1. Mg2Cd2Te3Se in C2: HSE06 average distance d_avg from Se to the 4 nearest atoms 2.644 Å, average distance d_avg from Te to the 4 nearest atoms 2.813 Å
2. Cd2Zn6SeS5Te2 in Cm: HSE06 average distance d_avg from Se to the 4 nearest atoms 2.522 Å, average distance d_avg from S to the 4 nearest atoms 2.439 Å
3. NaMg2AlSe2S2 in Fmm2: PBEsol average distance d_avg from Se to the 4 nearest atoms 2.583 Å
4. MgAgInSe3 in Cm: r²SCAN average distance d_avg from Se to the 4 nearest atoms 2.613 Å
5. W6Se3S in Amm2: r²SCAN+rVV10 average distance d_avg from Se to the 4 nearest atoms 2.609 Å
6. MgHgZn2Te3Se in Cm: HSE06 average distance d_avg from Se to the 4 nearest atoms 2.577 Å, average distance d_avg from Te to the 4 nearest atoms 2.733 Å